AgSn3P4 [Pm-3m], (110) surface by DFT (PBEsol) -> surface energy 0.71 J/m2
(101)-oriented tetragonal Pd2OCl2 surface [I4_1/amd] by r2SCAN+rVV10 -> surface energy 0.73 J/m2
(112)-oriented tetragonal NaAlH4 surface [I4_1/a] by r2SCAN meta-GGA -> surface energy 0.24 J/m2
(311)-oriented rock-salt MnTe surface by r2SCAN+rVV10 (remark: perhaps lowered by a distortion) -> surface energy 0.55 J/m2
(101)-oriented tetragonal PrCu2Si2 surface [I4/mmm] by r2SCAN meta-GGA -> surface energy 1.58 J/m2
(321)-oriented cubic Nb6GeSb surface [Pm-3] by r2SCAN meta-GGA -> surface energy 2.14 J/m2
(01-12)-oriented rhombohedral NiMnF6 surface [R-3] by r2SCAN+U -> surface energy 0.47 J/m2
Nb6SnBi [Pm-3], (211) surface by DFT (PBEsol) -> surface energy 2.02 J/m2
(331)-oriented cubic HgPo surface [Fm-3m] by r2SCAN+rVV10 -> surface energy 0.42 J/m2
(110)-oriented weberite-type La3TaO7 surface [Cmcm] by r2SCAN meta-GGA -> surface energy 1.01 J/m2
Sn6As2P3S [Cmmm], (100) surface, another cut by r2SCAN meta-GGA -> surface energy 0.38 J/m2
(21-30)-oriented hexagonal BeTe surface [P6_3mc] by r2SCAN meta-GGA -> surface energy 0.46 J/m2
(30-32)-oriented hexagonal ScCuCd surface [P-62m] by DFT (PBEsol) -> surface energy 1.35 J/m2
(116)-oriented tetragonal PrPd5Zn2 surface [I4/mmm] by DFT (PBEsol) -> surface energy 1.43 J/m2
zinc-blende BP [F-43m], (331) surface by r2SCAN meta-GGA (remark: may be polar) -> surface energy 2.42 J/m2
(111)-oriented cubic Nb12AlGe2Sb surface [Fm-3], same facet, different termination by DFT (PBEsol) -> surface energy 2.02 J/m2
(210)-oriented B1 CsCl surface by r2SCAN+rVV10 -> surface energy 0.23 J/m2
UTc3C [Pm-3m], (111) surface by DFT (PBEsol) -> surface energy 2.79 J/m2
(100)-oriented cubic Nb12AlSiSb2 surface [Fm-3] by DFT (PBEsol) -> surface energy 2.24 J/m2
(310)-oriented cubic Sn4P3S surface [Pm-3m] by DFT (PBEsol) -> surface energy 0.52 J/m2
(0001)-oriented trigonal SrLa4Ti4O15 surface [P321] by DFT (PBEsol) -> surface energy 0.76 J/m2
(201)-oriented orthorhombic TaNiB2 surface [Pnma], spin-unpolarized by r2SCAN meta-GGA -> surface energy 3.07 J/m2
calciotantite (CaTa4O11), (10-10) surface by r2SCAN meta-GGA -> surface energy 1.30 J/m2